Simulation summary

KAgTa2O6 [R32, No. 155]; MACE-MPA-0 (machine-learned potential) (remark: doubtful); bulk modulus K 186 GPa
AgScF4 [R-3m, No. 166]; SevenNet-l3i5 (machine-learned potential); bulk modulus K 72 GPa
In3P2Sb [P3m1, No. 156]; PET-OMat-S (machine-learned potential); bulk modulus K 46 GPa
Ag3IBr2 [P-3m1, No. 164]; GGA-PBE; bulk modulus K 37 GPa